formula; space group; case; measured; functional; remark; electron band mass [m_e]
MgCd5ZnTe7; R3m; -1% uniaxial strain along [11-20]; -; r2SCAN meta-GGA; -; 0.11
Te2O2SeS; Pm; -; -; rev-vdW-DF2; doubtful: it relaxed to a cell whose proportions differ from the given one's by over 8%; 0.24
MgSnSeTe; P63mc, hexagonal; -; -; DFT-LDA; -; 0.32
K5CoSeO2; P4/mmm, tetragonal; -; -; DFT (PBEsol); -; 0.71
NaScTe2; R-3m, rhombohedral; -; -; PBEsol+U; -; 0.56
carbon dioxide phase III; -; -; -; r2SCAN+rVV10; -; 0.71
C6H10S6; C2, monoclinic; at 6 GPa; -; HSE06+D3(BJ); -; 1.41
SnI2O3S2; P3121, trigonal; -; -; TM; -; 2.18
CsRbWO4; I-4, tetragonal; -; -; SCAN+rVV10; -; 0.64
VCoSi; F-43m; -; -; r2SCAN+rVV10; -; 0.38
C4H8N2O4; C2/m, monoclinic; -; -; GLLB-SC; doubtful; 2.26
C2Cl4N3P; Cmcm; +1% biaxial strain in the (001) plane; -; rev-vdW-DF2; doubtful; 5.00
fergusonite LuNbO4; C2/c; +2% uniaxial strain along [010]; -; DFT (PBEsol); doubtful; 1.54
C3IN; P21/m, monoclinic; -; -; r2SCAN meta-GGA; -; 0.86
CdAl4SbAs3Se; Pm; +0.75% biaxial strain in the (100) plane; -; mBEEF; -; 0.13
C10H18Br2N4Se2Sn; P-1, triclinic; -; -; GAM; doubtful; 2.71
CsZnInCl6; P312, trigonal; -; -; r2SCAN meta-GGA; -; 0.79
C2H6Cl5SeTa; Cmc21, orthorhombic; -2% biaxial strain in the (001) plane; -; r2SCAN+D3(BJ); doubtful; 4.54
Be3ZnTe3S; Imm2, orthorhombic; Cm order with 42% unlike pairs; -; DFT (PBEsol); -; 0.30
Rb2MgCl2Br2; I4/mmm, tetragonal; -; -; DFT (PBEsol); -; 0.36
wurtzite CdS; P63mc; +1% uniaxial strain along [1-100]; unstrained CdS (hexagonal, P63mc): electron mass = 0.21 m_e; r2SCAN meta-GGA; -; 0.16
silicon; C2/m, monoclinic; +2.4% biaxial strain in the (010) plane; unstrained Si (phase not stated): electron mass = 0.19 m_e (smallest effective mass); rSCAN; -; 0.27
W3MoO12; Pmmm; -0.8% biaxial strain in the (010) plane; -; r2SCAN+rVV10; doubtful; 0.24
IrSeF; P3m1, trigonal; -; -; r2SCAN+rVV10; doubtful; 1.62
Cs2NaLi2Br5; P1, triclinic; +3% uniaxial strain along [100]; -; DFT (PBEsol); -; 0.37
In2Al5P3As4; R3m, rhombohedral; -; -; r2SCAN meta-GGA; -; 0.34
Pb2Hg2S3Te; Amm2, orthorhombic; -; -; AM05; -; 0.31
CdMnTe2; Cm, monoclinic; -; -; DFT (PBEsol); -; 1.22
Pb3Hg2S5; I4/mmm, tetragonal; -; -; HISS+SOC; doubtful; 0.22
RbTaP2O8; C2/m; +1.5% uniaxial strain along [001]; -; EV93; doubtful; 1.16
Cs2TlAlCl6; Fm-3m, cubic; +1.5% biaxial strain in the (111) plane; -; GLLB-SC; doubtful; 0.51
C4Cl3CoO4Sn; R3, rhombohedral; -; -; rVV10; -; 2.55